Calculated properties

compound & space group & functional & calculated band-gap energy [eV] \\
\hline
Ge₂Si₅C & Cmm2, no. 35 & HSE06 & 0.0 \\